Computed values

galena (PbS) (Fm-3m), Ni substituting for Pb, 1 in 16
functional: BLYP
remark: doubtful
calculated width of the largest electronic gap close to EF: 0.300 eV
measured: undoped PbS (Fm-3m): band gap 0.4 eV (bulk)

Sr2TiPbO6 (P21/c), F substituting for O (site 2 of 3), 1 in 24
functional: AM05
calculated width of the largest electronic gap close to EF: 1.208 eV
calculated gap between the highest occupied and lowest unoccupied levels: 0.000 eV